{"formula": "Mg3Pd12Al", "sg": "P4/mmm, #123", "case": "neutral palladium vacancy (site 5 of 5), relative to the pure elements, supercell of 32 atoms", "xc": "mBEEF", "remark": "doubtful: it includes the strain energy of another functional's geometry", "formation energy [eV]": 1.24}
{"formula": "vanadium (0001) surface", "sg": "Im-3m, #229", "case": "10.6-Å-thick slab", "xc": "hybrid DFT (HSE06)", "work function φ [eV]": 3.98, "observed": "V (bcc, Im-3m): work function 4.3 eV (photoelectric emission)"}
{"formula": "WMo3Se4Te4", "case": "neutral tellurium vacancy (site 2 of 4) in a sheet, 72-atom supercell", "xc": "hybrid DFT (HSE06)", "thickness d from the bottommost to the topmost atom [angstrom]": 3.708, "average nearest-neighbor outward relaxation at the defect site [angstrom]": -0.057, "maximum host-atom displacement [angstrom]": 0.222}
{"formula": "Mg2CdHgTe4", "sg": "Amm2, #38", "case": "bismuth dopant on a tellurium site (next to 1 Cd, 1 Hg and 2 Mg), site fraction 1/16", "xc": "MACE-MPA-0 (machine-learned potential)", "energy of substitution [eV]": 1.60}
{"formula": "potassium nitrite (001) surface", "sg": "P2_1/c, #14", "case": "13.4-Å-thick slab", "xc": "HSE12s", "theoretical bandgap energy [eV]": 4.86}
{"formula": "MoNi2Zn", "case": "slab cut parallel to the (110) plane, roughly 7 Å in thickness, outermost Mo sites occupied by Ti", "xc": "HISS", "theoretical bandgap energy [eV]": 0.00}
{"formula": "Bi2SnO5", "sg": "Cmc2_1, #36", "xc": "DFT (r2SCAN)", "formation energy per atom [eV/atom]": -1.44}
{"formula": "Ga2Al2PSbAs2", "sg": "Pm, #6", "xc": "hybrid DFT (HSE06)", "formation energy per atom [eV/atom]": -0.46}